Calculated properties

We ran LAK on r2SCAN geometries on an In atom (bonded to 5 O; 3.75 Å from the defect) at an O vacancy holding two H (charge +2; as one H on metal and a hydroxyl; the missing O was bonded to 3 In and 1 Zn; nearest metals In at 2.1 Å, In at 2.1 Å, In at 2.6 Å, Zn at 2.9 Å and In at 3.2 Å) in amorphous In-Zn oxide (In:Zn = 2:1) (remark: such values missed their lab check, which had only other elements; a learned potential made the glass) and found that its QCC C_Q for In-115 is -105 MHz.

When an In atom (bonded to 6 O at 2.07 to 2.34 Å) in a-In–Ga–Zn–O with cation ratio In:Ga:Zn = 5:1:6 (quenched, defect-free, sample ID 7) is calculated with HSE06 on r2SCAN geometries (remark: such values missed their lab check, which had only other elements; a learned potential made the glass), the QCC C_Q for In-115 is 196 MHz.

When an In atom (bonded to 5 O at 2.07 to 2.17 Å) in a-In–Ga–Zn–O with cation ratio In:Ga:Zn = 2:3:1 (quenched, defect-free, sample ID 6) is calculated with r2SCAN meta-GGA (remark: such values missed their lab check, which had only other elements; a learned potential made the glass), the QCC C_Q for In-115 is 280 MHz and the quadrupole asymmetry parameter η is 0.24.

When an In atom (bonded to 6 O; to 5 O without the defect; 3.12 Å from the defect) at an O vacancy holding two H (charge +2; as one H on metal and a hydroxyl; the missing O was bonded to 4 In; nearest metals In at 2.1 Å, In at 2.5 Å, In at 2.6 Å, In at 3.1 Å and In at 3.7 Å) in a-In–Ga–Zn–O with cation ratio In:Ga:Zn = 3:1:1 is calculated with HSE06 on r2SCAN geometries (remark: such values missed their lab check, which had only other elements; a learned potential made the glass), the QCC C_Q for In-115 is -288 MHz.

When an In atom (bonded to 6 O; 2.56 Å from the defect) at interstitial H (charge -1; as a hydroxyl; nearest metals In at 2.4 Å, Ga at 2.6 Å, In at 2.6 Å, In at 2.7 Å and In at 2.8 Å) in amorphous In-Ga oxide (In:Ga = 3:1) is calculated with LAK on r2SCAN geometries (remark: such values missed their lab check, which had only other elements; a learned potential made the glass; it may ionize in a larger cell; metals trap two of the electrons, and in HSE06 such forms are almost never as stable as charge +1), the QCC C_Q for In-115 is 111 MHz.

We ran r2SCAN meta-GGA on an In atom (bonded to 5 O; 3.28 Å from the defect) at interstitial H (charge +1; as a hydroxyl; nearest metals In at 2.6 Å, In at 2.8 Å, In at 2.9 Å, In at 2.9 Å and In at 3.1 Å) in amorphous In-Zn oxide (In:Zn = 5:1) (remark: such values missed their lab check, which had only other elements; a learned potential made the glass) and found that its QCC C_Q for In-115 is 322 MHz and its quadrupole asymmetry parameter η is 0.39.

When an In atom (bonded to 5 O at 2.04 to 2.26 Å) in a-In–Ga–Zn–O with cation ratio In:Ga:Zn = 5:1:3 (quenched, defect-free, sample ID 5) is calculated with r2SCAN meta-GGA (remark: such values missed their lab check, which had only other elements; a learned potential made the glass), the QCC C_Q for In-115 is 339 MHz and the quadrupole asymmetry parameter η is 0.85.

We ran r2SCAN meta-GGA on an In atom (bonded to 6 O; 2.78 Å from the defect) at interstitial H (charge -1; as a hydroxyl; nearest metals In at 2.6 Å, In at 2.7 Å, In at 2.8 Å, In at 3.5 Å and In at 3.6 Å) in am-In2O3 (remark: such values missed their lab check, which had only other elements; a learned potential made the glass; the structure isn't a minimum in HSE06; it may ionize in a larger cell; metals trap two of the electrons, and in HSE06 such forms are almost never as stable as charge +1; includes a lasting rearrangement of the glass) and found that its QCC C_Q for In-115 is 251 MHz and its quadrupole asymmetry parameter η is 0.35.

We ran HSE06 on r2SCAN geometries on an In atom (bonded to 5 O and 1 H; to 6 O without the defect; 2.10 Å from the defect) at interstitial H (charge -1; as H on metal; nearest metals Ga at 1.7 Å, In at 2.1 Å, In at 2.1 Å, In at 2.9 Å and Ga at 3.2 Å) in a-In–Ga–Zn–O with cation ratio In:Ga:Zn = 3:2:1 (remark: such values missed their lab check, which had only other elements; a learned potential made the glass; usually not the lowest form at this charge) and found that its QCC C_Q for In-115 is 236 MHz.

When an In atom (bonded to 5 O; 2.75 Å from the defect) at an O vacancy holding one H (charge +1; as H on metal; the missing O was bonded to 3 In and 1 Ga; nearest metals Ga at 1.8 Å, In at 2.2 Å, In at 2.5 Å, In at 2.8 Å and In at 3.6 Å) in a-In–Ga–Zn–O with cation ratio In:Ga:Zn = 10:1:1 is calculated with LAK on r2SCAN geometries (remark: such values missed their lab check, which had only other elements; a learned potential made the glass; the structure isn't a minimum in HSE06), the QCC C_Q for In-115 is -185 MHz.

We ran HSE06 on r2SCAN geometries on an In atom (bonded to 5 O; to 6 O without the defect; 2.48 Å from the defect) at an O vacancy holding one H (charge -1; as H on metal; the missing O was bonded to 2 In and 2 Zn; nearest metals Zn at 1.9 Å, In at 2.1 Å, Zn at 2.4 Å, In at 2.5 Å and Zn at 2.9 Å) in amorphous oxide of In and Zn in the atomic ratio 1:2 (remark: such values missed their lab check, which had only other elements; a learned potential made the glass; it may ionize in a larger cell; metals trap two of the electrons, and in HSE06 such forms are almost never as stable as charge +1; includes a lasting rearrangement of the glass) and found that its QCC C_Q for In-115 is 280 MHz.

When an In atom (bonded to 6 O; 3.80 Å from the defect) at an O vacancy holding one H (charge +1; as H on metal; the missing O was bonded to 2 In and 2 Ga; nearest metals In at 1.9 Å, Ga at 2.0 Å, In at 2.1 Å, Ga at 2.9 Å and Ga at 3.6 Å) in amorphous In-Ga oxide (In:Ga = 2:1) is calculated with HSE06 on r2SCAN geometries (remark: such values missed their lab check, which had only other elements; a learned potential made the glass; includes a lasting rearrangement of the glass), the QCC C_Q for In-115 is 224 MHz.

When an In atom (bonded to 5 O; 3.28 Å from the defect) at an O vacancy (charge 0; the missing O was bonded to 3 In and 1 Ga; nearest metals Ga at 1.6 Å, In at 2.1 Å, In at 2.3 Å, In at 2.6 Å and In at 3.2 Å) in amorphous oxide of In and Ga in the atomic ratio 1:1 is calculated with r2SCAN meta-GGA (remark: such values missed their lab check, which had only other elements; a learned potential made the glass), the QCC C_Q for In-115 is 294 MHz and the quadrupole asymmetry parameter η is 0.62.

We ran r2SCAN meta-GGA on an In atom (with a share of the trapped electrons; neighbours O at 2.14, 2.21, 2.22 and 2.36 Å; H at 1.96 Å; nearest metal Zn at 2.80 Å; 1.93 Å from the defect) at an O vacancy with one H 2.2 Å away (charge -1; as H on metal; the missing O was bonded to 2 In and 1 Ga; the metals nearest to the vacant site are In at 1.4 Å, In at 1.9 Å, Ga at 2.9 Å, Zn at 3.0 Å and Ga at 3.1 Å) in InGaZnO4 (amorphous, low density, 5.53 g/cm³) (remark: such values missed their lab check, which had only other elements; a learned potential made the glass; it may ionize in a larger cell; metals trap two of the electrons, and in HSE06 such forms are almost never as stable as charge +1) and found that its QCC C_Q for In-115 is 141 MHz and its quadrupole asymmetry parameter η is 0.52.